With PBEsol ΔSCF on r²SCAN+rVV10 geometries, we obtain for a surface Ga atom (bonded to 4 O, and to N of the adsorbate; 2.0 Å below the adsorbate-free surface's top heavy atom) beside intact adsorbed In(NMe2)3 on bare, unpassivated amorphous InGaZnO$_4$ (surface coverage 0.86 nm⁻²) (remark: its lab check passed, but had no case like this; one small patch, and a learned potential made the glass) a Ga 2p3/2 core-level shift with respect to the substrate line of 0.17 eV.